Calculated properties

| Compound | Space group | System | Method | Remark | Result |
|---|---|---|---|---|---|
| MgHgSe2 | Cm | - | r²SCAN+rVV10 | - | abs(CQ) for Hg 425 MHz; highest-frequency Hg NQR line 216 MHz |
| monoclinic Cs3RbAu2As2 | Pm | - | r²SCAN+rVV10 | - | electric field gradient (EFG) Vzz at gold nuclei -53.5 ×10²¹ V/m²; (Vxx − Vyy)/Vzz at the Au site 0.03 |
| tetragonal BaAg2Hg2O4 | P4/nbm | - | GW (G0W0 from r²SCAN) | - | calculated smallest direct band-gap energy Eg,dir 2.88 eV; calculated Eg (with SOC) 2.38 eV; calculated spin-orbit-corrected direct band-gap energy 2.79 eV |
| hexagonal Zr3NiCuAuAl3 | P-6 | Au-197 Mossbauer data | r2SCAN | - | gold quadrupole splitting Δ -1.14 mm/s; electric field gradient (EFG) Vzz at gold nuclei -10.7 ×10²¹ V/m²; (Vxx − Vyy)/Vzz at the Au site 0.00 |
| rhombohedral Pt3IrS8 | R-3m | Ir-193 Mossbauer data | r²SCAN+rVV10 | - | iridium quadrupole splitting Δ 2.68 mm/s; electric field gradient (EFG) Vzz at iridium nuclei 17.4 ×10²¹ V/m²; (Vxx − Vyy)/Vzz at the Ir site 0.00 |
| tetragonal SrHfTaIr2 | I-4m2 | - | r2SCAN | - | electric field gradient (EFG) Vzz at iridium nuclei -23.9 ×10²¹ V/m²; (Vxx − Vyy)/Vzz at the Ir site 0.34; abs(CQ) for Ir 471 MHz; highest-frequency Ir NQR line 240 MHz |
| orthorhombic BaHgGeS4 | Ama2 | - | r²SCAN+rVV10 | - | abs(CQ) for Hg 271 MHz; highest-frequency Hg NQR line 141 MHz |
| monoclinic KCo2Se3 | P21/m | - | r2SCAN | With all its spins parallel, the crystal lies 36 meV per spin above this order in r2SCAN, which is far more than in the model. So its spins don't follow the model, and none of these values can be relied on | Curie–Weiss temperature 238 K |
| triclinic Bi2S6O21 | P-1 | Pb_Bi center, site 2i at 0.08 0.09 0.26, in the growth that favours it most | r²SCAN with HSE06 band edges | further charges may be stable | energy of defect formation with the Fermi level at the gap centre -0.42 eV |
| tetragonal Ba5Si2Sb | I4/mcm | - | r2SCAN | - | DOS(EF) (with SOC) 0.02 per eV per atom |
| tetragonal NbFeRuZn | I-4m2 | - | r²SCAN with spin–orbit coupling | - | m_orb(Fe) for M ∥ c 0.061 μB; m_orb(Ru) for M ∥ c 0.004 μB; orbital moment μL of Fe for spins parallel to the a axis 0.076 μB |
| monoclinic Sr3Mn2WO9 | C2/c | - | r²SCAN+U | - | saturation magnetization 0.51 T; spin polarization at the Fermi level 100 % |
| triclinic MoPd8Pt2 | P-1 | - | r2SCAN | - | electric field gradient (EFG) Vzz at platinum nuclei 11.6 ×10²¹ V/m²; (Vxx − Vyy)/Vzz at the Pt site 0.09 |
| SrH2 | P63/mmc | - | r²SCAN with spin–orbit coupling | - | Seebeck coefficient at zero doping and T = 900 K 79 μV/K |
| orthorhombic K2PrI5 | Pnma | - | r²SCAN+rVV10 and r²SCAN | - | polaron-renormalised hole mass 3.7 mₑ |
| VFeIr6 | P4/mmm | - | r2SCAN | - | (Vxx − Vyy)/Vzz at the V site 0.99; (Vxx − Vyy)/Vzz at the Fe site 0.01 |
| tetragonal Bi2OS2 | P4/nmm | F_S center, site 2c at 0.25 0.25 0.81, in the growth that favours it most | r²SCAN+rVV10 with HSE06 band edges | further charges may be stable | energy of defect formation with the Fermi level at the gap centre 0.08 eV |
| monoclinic K2PbPuBr8 | P2/m | - | r²SCAN+rVV10 | - | calculated Eg (with SOC) 0.36 eV |
| monoclinic Cs2Ce2ScS6 | C2/m | - | HSE06 | - | calculated VBM–CBM gap 1.46 eV |
| m-ZrO2 | - | (N_O + Si_Zr) complex | HSE06 | some electrons of Si_Zr(-2) may be the host's own | pair binding energy for EF at the CBM (positive if bound) -0.51 eV |
| monoclinic SrCa2Al2 | C2/m | - | r2SCAN | - | ρ × λ (worst axis) 43.3 ×10⁻¹⁶ Ω m² |
| monoclinic BaSr2IrO6 | P21/c | - | r2SCAN | - | electric field gradient (EFG) Vzz at iridium nuclei 4.23 ×10²¹ V/m²; (Vxx − Vyy)/Vzz at the Ir site 0.87; abs(CQ) for Ir 83.4 MHz; highest-frequency Ir NQR line 46.6 MHz |
| monoclinic C8H7CuO2S | Pc | conduction electrons | r²SCAN with spin–orbit coupling | The undoped crystal's own electrons and holes change the coefficient by 10 μV/K or more up to 10¹⁸ per cm³ at 900 K, and the second set's often at heavier doping and lower temperature too. Those values hang on the gap, and on giving electrons and holes the same relaxation time. r2SCAN usually makes a gap too narrow. HSE06 gives these bands a gap of 2.22 eV | peak τ-scaled power factor σS²/τ at 300 K 3.3 ×10¹⁰ W/(m K² s); peak τ-scaled power factor σS²/τ at 600 K 6.7 ×10¹⁰ W/(m K² s); peak τ-scaled power factor σS²/τ at 900 K 9.3 ×10¹⁰ W/(m K² s) |
| tetragonal LaNiAuSi2 | I-4m2 | - | r2SCAN | - | (Vxx − Vyy)/Vzz at the Si site 0.95 |
| monoclinic PbO2 | C2/m | - | HSE06 with spin–orbit coupling | - | ratio of electrical conductivity to relaxation time along the highest-conductivity axis at 600 K without doping 0.0090 ×10¹⁸ per Ω m s; ratio of electrical conductivity to relaxation time along the highest-conductivity axis at 900 K without doping 0.20 ×10¹⁸ per Ω m s; electrical conductivity divided by relaxation time (undoped, second-best conducting axis, 600 K) 0.0080 ×10¹⁸ per Ω m s; electrical conductivity divided by relaxation time (undoped, second-best conducting axis, 900 K) 0.18 ×10¹⁸ per Ω m s; smallest eigenvalue of the σ/τ tensor at zero doping and 600 K 0.0065 ×10¹⁸ per Ω m s; smallest eigenvalue of the σ/τ tensor at zero doping and 900 K 0.15 ×10¹⁸ per Ω m s |
| Ag7Au2 | P-31m | - | r2SCAN | - | electric field gradient (EFG) Vzz at gold nuclei 4.81 ×10²¹ V/m²; (Vxx − Vyy)/Vzz at the Au site 0.00; abs(CQ) for Au 63.6 MHz; highest-frequency Au NQR line 31.8 MHz |
| Ca2Ir3Zn | R-3m | - | r2SCAN | - | abs(CQ) for Ir 512 MHz; highest-frequency Ir NQR line 271 MHz |
| rhombohedral CsUS2 | R-3m | - | r²SCAN+rVV10 | - | saturation magnetization 0.29 T; spin polarization at the Fermi level 98 % |
| orthorhombic Zr2RuPt5 | Pbam | - | r2SCAN | - | (Vxx − Vyy)/Vzz at the Zr site 0.58; electric field gradient (EFG) Vzz at ruthenium nuclei -3.44 ×10²¹ V/m²; (Vxx − Vyy)/Vzz at the Ru site 0.01 |
| tetragonal Ta2VAu2 | I4/mmm | Au-197 Mossbauer data | r2SCAN | - | gold quadrupole splitting Δ -1.34 mm/s; electric field gradient (EFG) Vzz at gold nuclei -12.7 ×10²¹ V/m²; (Vxx − Vyy)/Vzz at the Au site 0.00 |
| triclinic C12H10Cl2N2Zn | P-1 | - | r²SCAN+rVV10 shifted to the HSE06 gap | - | Abbe value 6.8 |
| Ia-3d Y3Al5O12(110) on Pbca ZnSb(010) | - | - | r²SCAN+rVV10 | - | ideal work of separation 0.91 J/m2; interface dipole -0.70 eV |